DFT results

Crystal, Functional, Remark, Result
gas-phase dissociative electron attachment e⁻ + MgCp(iPr) → MgCp + iPr⁻, PBE0-D3(BJ)//ωB97X-D3(BJ), not checked against measurements, thermochemical threshold energy at 0 K 2.43 eV
individual Mn atom on the (100) surface of Ag, r2SCAN+rVV10, -, distance to the nearest Ag atom (at its lowest site) 2.70 Å; height above the clean surface's outermost atom (at its lowest site) 1.73 Å; Bader charge (at its lowest site) 0.57 e; magnitude of its Hirshfeld spin moment (at its lowest site) 4.98 μB